When gaseous LaCl3(AsH3) (name: (arsine)trichlorolanthanum) is calculated with r2SCAN-D4//ωB97X-D3(BJ) (remark: not checked against measurements), the vertical ionization energy is 9.89 eV, the adiabatic ionization energy is 8.95 eV, the vertical electron affinity is 0.67 eV, the adiabatic electron affinity is 1.17 eV and the anion vertical detachment energy is 1.48 eV.
We ran r2SCAN-D4//ωB97X-D3(BJ) on gaseous La(CF3)2 (name: bis(trifluoromethyl)lanthanum) (remark: not checked against measurements; the neutral has a lower form) and found that its vertical ionization energy is 6.10 eV, its adiabatic ionization energy (the cation is rearranged) is 4.68 eV, its vertical electron affinity is 0.87 eV and its adiabatic electron affinity (the anion is rearranged) is 2.97 eV.
We ran r2SCAN-D4//ωB97X-D3(BJ) on gaseous HOCl (name: hypochlorous acid) (remark: not checked against measurements) and found that its vertical ionization energy is 10.98 eV, its adiabatic ionization energy is 10.83 eV, its adiabatic electron affinity (the anion is in loosely held pieces) is 2.11 eV and its anion vertical detachment energy (the anion is in loosely held pieces) is 4.34 eV.
We ran CCSD(T)//ωB97X-D3(BJ) on gaseous InMe2(nPr) (name: dimethyl(propyl)indium) (remark: not checked against measurements) and found that its vertical ionization energy is 8.63 eV, its adiabatic ionization energy is 7.63 eV, its adiabatic electron affinity is 0.31 eV and its anion vertical detachment energy is 1.00 eV.
We ran CCSD(T)//ωB97X-D3(BJ) on gaseous ZnMe(OiPr) (name: isopropoxo(methyl)zinc) (remark: not checked against measurements) and found that its vertical ionization energy is 9.36 eV and its adiabatic ionization energy is 8.98 eV.
When gaseous AlI2 (name: aluminium diiodide) is calculated with ωB97M-V//ωB97X-D3(BJ) (remark: not checked against measurements), the vertical ionization energy is 7.93 eV, the vertical electron affinity is 2.06 eV, the adiabatic electron affinity is 2.76 eV and the anion vertical detachment energy is 3.11 eV.
When gaseous Si(vinyl)F3 (name: trifluoro(vinyl)silane) is calculated with CCSD(T)//ωB97X-D3(BJ) (remark: not checked against measurements), the vertical ionization energy is 11.53 eV and the adiabatic ionization energy is 10.77 eV.
When gaseous Ir(OMe)2 (name: dimethoxoiridium) is calculated with B2GP-PLYP-D3(BJ)//ωB97X-D3(BJ) (remark: not checked against measurements; a ground state's spin is unsure), the vertical ionization energy is 8.04 eV, the adiabatic ionization energy is 7.13 eV, the vertical electron affinity is 1.07 eV and the adiabatic electron affinity is 1.62 eV.
We ran r2SCAN-D4//ωB97X-D3(BJ) on gaseous SiH3(iBu) (name: isobutylsilane) (remark: not checked against measurements) and found that its vertical ionization energy is 10.13 eV and its adiabatic ionization energy is 9.24 eV.
When gaseous ZrCp(NH2) (name: amido(cyclopentadienyl)zirconium) is calculated with PBE0-D3(BJ)//ωB97X-D3(BJ) (remark: not checked against measurements), the vertical ionization energy is 5.76 eV, the adiabatic ionization energy is 5.71 eV and the vertical electron affinity is 0.30 eV.
When gaseous V(OiPr)3 (name: triisopropoxovanadium) is calculated with ωB97M-V//ωB97X-D3(BJ) (remark: not checked against measurements), the vertical ionization energy is 7.31 eV, the adiabatic ionization energy is 6.46 eV, the vertical electron affinity is 0.06 eV, the adiabatic electron affinity is 0.91 eV and the anion vertical detachment energy is 1.63 eV.
We ran r2SCAN-D4//ωB97X-D3(BJ) on gaseous Sn(OtBu)3 (name: tris(tert-butoxo)tin) (remark: not checked against measurements) and found that its vertical ionization energy is 7.45 eV, its adiabatic ionization energy is 6.84 eV, its vertical electron affinity is 1.97 eV, its adiabatic electron affinity is 2.81 eV and its anion vertical detachment energy is 3.10 eV.